Computed values

formula  case  theory  remark  energy barrier from the adsorbed reactants to the transition state [eV]  transition-state energy relative to the separated reactants [eV]
amorphous SiO2 with 2.1 OSiMe3 and 2.1 OH per nm²  etch step (*O)3Si(OH) + HF(g) + H2O(g) → (*O)2SiF(OH) + *OH + H2O(g) (HF breaking the Si-O back bond, with H2O as the proton's relay), at the Si that starts bonded to O at 1.60, O at 1.61, O at 1.62 and O at 1.65 Å, whose 1.61 Å bond breaks, 1.45 nm² cell  rev-vdW-DF2//r2SCAN+rVV10  r2SCAN+rVV10 missed its lab check on barriers; a higher saddle may lie on the way; a lower path may exist; one patch of a glass that a learned potential made; one site of one small amorphous model  1.53  0.41